First-principles data

Within rVV10, BiAs5S2Te7 (space group Cm) is found to have a mean distance from the As site to its first shell of neighbours of 2.906 Å.

Within HSE06, Sr2As2O2Se3 (space group C2/m, #12) is found to have a mean distance from the As site to its first shell of neighbours of 1.755 Å.

InGaB2As4 (space group P1) (on the lattice of InGaB2P4) was studied in r²SCAN (remark: doubtful: the result may have an error that comes from the set-up or the analysis), where its mean distance from the As site to its first shell of neighbours equals 2.170 Å.